Simulation summary

With BEEF-vdW, we obtain for TiMoCo6Al4 (No. 139) (remark: doubtful: it includes the strain energy of another functional's geometry) a ΔH_mix relative to MoCo3Al2 (P4/mmm) and TiCo3Al2 (P4/mmm) of 31.77 meV atom⁻¹.